1. clean a-InGaZnO4 slab, surface Zn atom (bonded to 3 O, and to O of the adsorbate; 1.8 Å below the adsorbate-free surface's top heavy atom) beside intact adsorbed Mo(CO)6, adsorbate coverage of 0.86 per nm²: r2SCAN ΔSCF on r2SCAN+rVV10 geometries (remark: its lab check passed, but had no case like this; one small patch, and a learned potential made the glass; its calibration, in a metal, may not carry over) Zn 2p3/2 binding energy (referenced to the vacuum level of the adsorbate-free surface, calibrated to one measured line) 1027.77 eV